When t-Hf0.5Zr0.5O2:Er (P42/nmc) with 6.25% Er on the cation sublattice and 1.56% charge-compensating V_O on the O sublattice (polar-phase (001) in-plane lattice, ε∥ = 0%, this phase in its lowest-energy epitaxial orientation, single quasirandom Hf15Zr15Er2O63 supercell) is calculated with r2SCAN+rVV10 (remark: the tetragonal cell is distorted, and is tetragonal only on average), the effective coordination number around Er is 7.4, the average bond distance of Er to its bonded neighbors is 2.309 angstrom, the effective coordination number around Hf is 6.4, the average bond distance of Hf to its bonded neighbors is 2.124 angstrom, the effective coordination number around Zr is 6.6 and the average bond distance of Zr to its bonded neighbors is 2.150 angstrom.
We ran r2SCAN+rVV10 on polar orthorhombic (Pca21) HfO2 with Er on 6.25% of the cation sites and compensating vacancies on 1.56% of the O sites ((001) film at +2% biaxial strain, one quasi-random Hf30Er2O63 cell) and found that its effective coordination number around Er is 6.3, its average bond distance of Er to its bonded neighbors is 2.263 angstrom, its effective coordination number around Hf is 6.5, its average bond distance of Hf to its bonded neighbors is 2.140 angstrom, its effective coordination number around O is 3.3 and its average bond distance of O to its bonded neighbors is 2.145 angstrom.
When erbium-doped Hf0.5Zr0.5O2, antipolar orthorhombic phase (Pbca), 6.25% of cation sites doped, 1.56% of oxygen sites vacant as compensation (relaxed lattice parameters and positions (zero stress), one Hf15Zr15Er2O63 SQS, no configurational averaging) is calculated with r2SCAN+rVV10, the effective coordination number around Er is 6.4, the average bond distance of Er to its bonded neighbors is 2.246 angstrom, the effective coordination number around Hf is 6.8, the average bond distance of Hf to its bonded neighbors is 2.133 angstrom, the effective coordination number around Zr is 6.7 and the average bond distance of Zr to its bonded neighbors is 2.146 angstrom.